## rhombohedral AlIn₂LuO₆ (R3)
DFT (PBEsol) results
volumetric mass density: 7.507 g/cm^3
⟨dNN⟩: 2.002 Å
a: 5.373 Å
lattice parameter c: 14.00 Å

## trigonal NbSSe₇W₃ (P3m1)
DFT-LDA results
remark: doubtful
electronic density of states near the Fermi level (within about 0.4 eV): 0.216 states/eV per atom

## antifluorite Na₂O, uniaxial [111] strain of +2.4%, laterally clamped
DFT-LDA results
strain energy: 2.115 meV/atom
uniaxial stress (tension positive): 2.106 GPa

## RuIrGeSi (P4mm)
LDA (VWN) results
electronic density of states near the Fermi level (within about 0.2 eV): 0.475 states/eV per atom

## C15 Ir₂Y (Fd3̄m)
LDA (VWN) results
electronic density of states near the Fermi level (within about 0.2 eV): 0.597 states/eV per atom

## In2AgCuCl8 (P-4)
DFT (PBEsol) results
me*: 0.46 m_e

## rutile WO2 (P42/mnm)
DFT-LDA results
lowest zone-centre optic mode frequency (negative when imaginary): 128.7 cm^-1

## trigonal C₅Si₄Sn (P3m1), under +3.38% shear between [11̄00] and [112̄0]
HSE06@PBE results
calculated minimum direct band gap: 3.254 eV

## tetragonal Ag₂CuMn (P4/mmm)
DFT (PBE) results
remark: not the ground state
electronic density of states near the Fermi level (within about 0.2 eV): 0.440 states/eV per atom
degree of spin polarisation around EF: -30.76 %
largest atomic spin magnetic moment: 3.864 Bohr magnetons

## half-Heusler BiCuMg, (110)-plane biaxial strain: +2.25%
r2SCAN meta-GGA results
V/N: 22.1 Å3/atom

## Cd4Se3Te (P3m1)
HSE06 hybrid DFT results
calculated energy band gap: 0.92 eV

## orthorhombic Si₆TiV₂ (C222)
PET-OMAD-S (machine-learned potential) results
remark: without LO-TO splitting
ω_max(Γ): 415 cm^-1